Simulation summary

BLYP+D3(BJ) gives monoclinic Cl$_4$H$_2$Si$_2$ (P2$_1$/c, monoclinic) (at 4 GPa) a lowest zone-centre optic mode frequency (negative when imaginary) of 61.11 cm^-1. r2SCAN gives monoclinic Br$_5$RbZn$_2$ (C2, monoclinic) a calculated bandgap of 4.08 eV. PBEsol+SOC predicts that trigonal CdMgTe$_6$Zn$_4$ (P3m1, trigonal) has a calculated lowest direct band-gap energy E$_{dir}$ of 0.608 eV. HSE06 predicts that rhombohedral B$_3$Fe$_2$Ir (R32, rhombohedral) has a volume of 8.8 A^3/atom.